cubic intermetallic RuPtGaAl in #216 by N12 -> lowest q = 0 optical phonon frequency ν_opt (minus sign if imaginary) 142.3 1/cm